| Compound | Space group | System | Theory | Remark | Result |
|---|---|---|---|---|---|
| tetragonal VCr2 | I4/mmm | - | r²SCAN | - | mean atomic volume 11.9 A^3/atom |
| TiMoP | Pmmn | - | GGA-PBEsol | - | mean atomic volume 14.4 A^3/atom |
| rhombohedral B2PSb | R3m | +1% uniaxial strain along [11-20] | r²SCAN | - | computed energy gap 0.33 eV |
| Mg2Cd5Se7 | R3m | - | r2SCAN+SOC | doubtful: it includes the strain energy of another functional's geometry | enthalpy of formation -0.96 eV atom⁻¹ |